Computed values

r2SCAN+rVV10 on rev-vdW-DF2 geometries predicts that an ordered monolayer of the phosphonic acid C4H11O3P (R-PO(OH)2 → RPO3H* + H*, R = butyl, H* on a surface anion) on uncoated MgO(100) substrate (2-molecule cell, 4.55 molecules/nm²) (remark: this kind of calculation missed its lab check; such changes were mostly too negative; protons moved, so the layer isn't quite the equation's product; the molecules pull a cation off the surface, and may etch it) has a Φ_coated − Φ_uncoated (step in E_vac at zero band bending) of -0.59 eV. optB88-vdW on rev-vdW-DF2 geometries gives an ordered monolayer of the amine C8H19N (R-NH2 → RNH2*, R = octyl) on bare AlN(10-10) (4.32 molecules per nm², 2 per cell) (remark: this kind of calculation missed its lab check; such changes were mostly too negative; protons moved, so the layer isn't quite the equation's product) a Φ_coated − Φ_uncoated (step in E_vac at zero band bending) of -0.28 eV. BEEF-vdW on rev-vdW-DF2 geometries predicts that an ordered monolayer of the carboxylic acid C3H6O2 (R-COOH → RCOO* + H*, R = ethyl, H* on a surface anion) on clean wz-ZnO(10-10) surface (1-molecule cell, 2.98 molecules/nm²) (remark: this kind of calculation missed its lab check; such changes were mostly too negative) has a Φ_coated − Φ_uncoated (step in E_vac at zero band bending) of -1.04 eV. rev-vdW-DF2 gives an ordered monolayer of the carboxylic acid C13H23F3O2 (R-COOH → RCOO* + ½ H2, R = 12,12,12-trifluorododecyl) on clean Ir(111) single-crystal surface (1-molecule cell, 3.93 molecules/nm²) (remark: this kind of calculation missed its lab check; such changes were mostly too negative) a work function change upon coating of -0.81 eV. optB88-vdW on rev-vdW-DF2 geometries predicts that an ordered monolayer of the sulfonic acid C6H6O3S (R-SO3H → RSO3* + H*, R = phenyl, H* on a surface anion) on bare (010) facet of the β polymorph of Ga2O3 (1-molecule cell, 1.46 molecules/nm²) (remark: this kind of calculation missed its lab check; such changes were mostly too negative) has a Φ_coated − Φ_uncoated (step in E_vac at zero band bending) of -0.76 eV. optB88-vdW on rev-vdW-DF2 geometries predicts that an ordered monolayer of the carboxylic acid C11H5F17O2 (R-COOH → RCOO* + ½ H2, R = 1H,1H,2H,2H-perfluorodecyl) on uncoated ZrN(100) substrate (2-molecule cell, 3.82 molecules/nm²) (remark: this kind of calculation missed its lab check; such changes were mostly too negative; noisy by about 0.05 eV) has a work function change upon coating of 2.18 eV. rev-vdW-DF2 predicts that an ordered monolayer of the carboxylic acid C12H25NO2 (R-COOH → RCOO* + H*, R = 11-aminoundecyl, H* on a surface anion) on bare GaN(10-10) (3.04 molecules per nm², 1 per cell) (remark: this kind of calculation missed its lab check; such changes were mostly too negative) has a Φ_coated − Φ_uncoated (step in E_vac at zero band bending) of -1.47 eV. rev-vdW-DF2 gives an ordered monolayer of the thiol C12H26S (R-SH → RS* + H*, R = dodecyl, H* on a surface anion) on uncoated RuO2(110) substrate (2-molecule cell, 5.1 molecules/nm²) (remark: this kind of calculation missed its lab check; r2SCAN+rVV10's magnetism here may be an artefact; such changes were mostly too negative; a packing that reacted further is lower, so the layer may not last; without spin, though the layer may be magnetic) a work function change upon coating of -2.15 eV. optB88-vdW on rev-vdW-DF2 geometries gives an ordered monolayer of the thiol C4H10S (R-SH → RS* + ½ H2, R = butyl) on bare CoSi2(111), ending in a Si-Co-Si trilayer (2-molecule cell, 4.1 molecules/nm²) (remark: this kind of calculation missed its lab check; such changes were mostly too negative; noisy by about 0.05 eV) a work function change upon coating of -1.80 eV. rev-vdW-DF2 gives an ordered monolayer of the thiol C12H26S (R-SH → RS* + ½ H2, R = dodecyl) on clean Re(0001) single-crystal surface (1-molecule cell, 3.81 molecules/nm²) (remark: this kind of calculation missed its lab check; such changes were mostly too negative) a work function change upon coating of -1.74 eV. BEEF-vdW on rev-vdW-DF2 geometries gives an ordered monolayer of the alcohol C12H26O (R-OH → RO* + ½ H2, R = dodecyl) on clean Ta(110) single-crystal surface (2-molecule cell, 5.21 molecules/nm²) (remark: this kind of calculation missed its lab check; such changes were mostly too negative) a work function change upon coating of -2.51 eV. rev-vdW-DF2 predicts that an ordered monolayer of the carboxylic acid C13H23F3O2 (R-COOH → RCOO* + ½ H2, R = 12,12,12-trifluorododecyl) on clean Co(0001) single-crystal surface (1-molecule cell, 3.81 molecules/nm²) (remark: this kind of calculation missed its lab check; such changes were mostly too negative) has a work function change upon coating of -0.56 eV. rev-vdW-DF2 gives an ordered monolayer of the phosphonic acid C11H25O4P (R-PO(OH)2 → RPO3H* + ½ H2, R = 11-hydroxyundecyl) on uncoated RuAl(110) substrate (1-molecule cell, 3.99 molecules/nm²) (remark: this kind of calculation missed its lab check; r2SCAN+rVV10's magnetism here may be an artefact; such changes were mostly too negative) a work function change upon coating of -0.83 eV. r2SCAN+rVV10 on rev-vdW-DF2 geometries gives an ordered monolayer of the thiol C10H5F17S (R-SH → RS* + ½ H2, R = 1H,1H,2H,2H-perfluorodecyl) on clean Rh(111) single-crystal surface (1-molecule cell, 2.3 molecules/nm²) (remark: this kind of calculation missed its lab check; such changes were mostly too negative) a work function change upon coating of -0.19 eV. optB88-vdW on rev-vdW-DF2 geometries gives an ordered monolayer of the phosphonic acid C11H23O3P (R-PO(OH)2 → RPO3H* + ½ H2, R = undec-10-enyl) on clean Al(111) single-crystal surface (1-molecule cell, 3.63 molecules/nm²) (remark: this kind of calculation missed its lab check; such changes were mostly too negative; noisy by about 0.05 eV; a thicker slab binds a little more weakly) a work function change upon coating of -1.48 eV. r2SCAN+rVV10 on rev-vdW-DF2 geometries gives an ordered monolayer of the carboxylic acid C5H10O2 (R-COOH → RCOO* + H*, R = butyl, H* on a surface anion) on bare tetragonal SrTiO3(001), TiO2-ended (3.3 molecules per nm², 1 per cell) (remark: this kind of calculation missed its lab check; such changes were mostly too negative) a Φ_coated − Φ_uncoated (step in E_vac at zero band bending) of -0.73 eV. BEEF-vdW on rev-vdW-DF2 geometries gives an ordered monolayer of the phosphonic acid C11H25O4P (R-PO(OH)2 → RPO3H* + ½ H2, R = 11-hydroxyundecyl) on bare Au(111) (3.43 molecules per nm², 1 per cell) (remark: this kind of calculation missed its lab check; such changes were mostly too negative; without the herringbone reconstruction) a work function change upon coating of 0.32 eV. BEEF-vdW on rev-vdW-DF2 geometries gives an ordered monolayer of the alkene C20H40 (Ge-H* + R-CH=CH2 → Ge-CH2CH2R*, R = octadecyl) on Ge(111), with one H on each top Ge atom (3.61 molecules per nm², 1 per cell) (remark: this kind of calculation missed its lab check; such changes were mostly too negative) a Φ_coated − Φ_uncoated (step in E_vac at zero band bending) of -0.71 eV. r2SCAN+rVV10 on rev-vdW-DF2 geometries predicts that an ordered monolayer of the phosphonic acid C6H7O3P (R-PO(OH)2 → RPO3H* + ½ H2, R = phenyl) on clean Nb(110) single-crystal surface (2-molecule cell, 4.34 molecules/nm²) (remark: this kind of calculation missed its lab check; such changes were mostly too negative) has a work function change upon coating of -2.68 eV. rev-vdW-DF2 gives an ordered monolayer of the carboxylic acid C8H8O2 (R-COOH → RCOO* + ½ H2, R = benzyl) on clean Pt(111) single-crystal surface (1-molecule cell, 3.75 molecules/nm²) (remark: this kind of calculation missed its lab check; such changes were mostly too negative) a work function change upon coating of -1.68 eV. BEEF-vdW on rev-vdW-DF2 geometries gives an ordered monolayer of the carboxylic acid C7H6O2 (R-COOH → RCOO* + ½ H2, R = phenyl) on clean Cu(110) single-crystal surface (2-molecule cell, 3.19 molecules/nm²) (remark: this kind of calculation missed its lab check; such changes were mostly too negative; a thicker slab binds a little more weakly) a work function change upon coating of -0.41 eV. r2SCAN+rVV10 on rev-vdW-DF2 geometries predicts that an ordered monolayer of the alkyne C8H6 (Si-H* + R-C≡CH → Si-CH=CHR*, R = phenyl) on H-terminated Si(110) (one H per surface Si atom) (2-molecule cell, 3.19 molecules/nm²) (remark: this kind of calculation missed its lab check; such changes were mostly too negative) has a Φ_coated − Φ_uncoated (step in E_vac at zero band bending) of -0.68 eV. rev-vdW-DF2 predicts that an ordered monolayer of the amine C6H7N (R-NH2 → RNH2*, R = phenyl) on uncoated NiAl(110) substrate (2-molecule cell, 3.46 molecules/nm²) (remark: this kind of calculation missed its lab check; such changes were mostly too negative) has a work function change upon coating of -1.93 eV. r2SCAN+rVV10 on rev-vdW-DF2 geometries predicts that an ordered monolayer of the amine C10H6F17N (R-NH2 → RNH2*, R = 1H,1H,2H,2H-perfluorodecyl) on clean Pd(111) single-crystal surface (1-molecule cell, 3.81 molecules/nm²) (remark: this kind of calculation missed its lab check; r2SCAN+rVV10's magnetism here may be an artefact; such changes were mostly too negative) has a work function change upon coating of -1.67 eV. r2SCAN+rVV10 on rev-vdW-DF2 geometries predicts that an ordered monolayer of the carboxylic acid C12H22O2 (R-COOH → RCOO* + H*, R = undec-10-enyl, H* on a surface anion) on unmodified ZrO2(-111) in the monoclinic phase (2-molecule cell, 4.51 molecules/nm²) (remark: this kind of calculation missed its lab check; such changes were mostly too negative) has a Φ_coated − Φ_uncoated (step in E_vac at zero band bending) of -0.99 eV. r2SCAN+rVV10 on rev-vdW-DF2 geometries predicts that an ordered monolayer of the carboxylic acid C7HF5O2 (R-COOH → RCOO* + ½ H2, R = pentafluorophenyl) on clean Ru(0001) single-crystal surface (1-molecule cell, 2.65 molecules/nm²) (remark: this kind of calculation missed its lab check; such changes were mostly too negative) has a work function change upon coating of -0.14 eV. BEEF-vdW on rev-vdW-DF2 geometries predicts that an ordered monolayer of the carboxylic acid C13H26O2 (R-COOH → RCOO* + ½ H2, R = dodecyl) on bare Ti(0001) (4.49 molecules per nm², 1 per cell) (remark: this kind of calculation missed its lab check; r2SCAN+rVV10's magnetism here may be an artefact; such changes were mostly too negative; a carboxylate has bent over, and binds through its carbon too; without spin, though the layer may be magnetic) has a work function change upon coating of -1.30 eV. rev-vdW-DF2 predicts that an ordered monolayer of the alkyne C20H38 (R-C≡CH → RCC* + ½ H2, R = octadecyl) on clean Ag(111) single-crystal surface (2-molecule cell, 3.97 molecules/nm²) (remark: this kind of calculation missed its lab check; such changes were mostly too negative) has a work function change upon coating of -1.36 eV. r2SCAN+rVV10 on rev-vdW-DF2 geometries predicts that an ordered monolayer of the phosphonic acid C18H39O3P (R-PO(OH)2 → RPO3H* + ½ H2, R = octadecyl) on uncoated θ-TaN(0001) whose outermost layer is Ta (2-molecule cell, 3.84 molecules/nm²) (remark: this kind of calculation missed its lab check; such changes were mostly too negative; a head's P has sunk onto the metal, so it's no plain phosphonate; a packing that reacted further is lower, so the layer may not last; a proton has passed between the heads, so the equation gives their average form) has a work function change upon coating of -2.26 eV. BEEF-vdW on rev-vdW-DF2 geometries gives an ordered monolayer of the carboxylic acid C7H5F9O2 (R-COOH → RCOO* + H*, R = 1H,1H,2H,2H-perfluorohexyl, H* on a surface anion) on clean rutile TiO2(110) slab (1-molecule cell, 2.61 molecules/nm²) (remark: this kind of calculation missed its lab check; sensitive to the slab's thickness; such changes were mostly too negative) a Φ_coated − Φ_uncoated (step in E_vac at zero band bending) of -0.16 eV.